First-principles data

Task: estimate the HSEsol result for a neutral In-site vacancy in ordered Sc0.25In0.25Al0.5N in #156 (32-site supercell) (remark: doubtful).
Answer: calculated widest DOS gap near the Fermi level EF 0.724 eV

Q: What does PET-MAD-S 1.6 (machine-learned potential) give for a neutral La interstitial in La6CN2O3 in #12 (36-atom cell, chemical potentials of the pure elements)?
A: The energy of formation is 6.36 eV.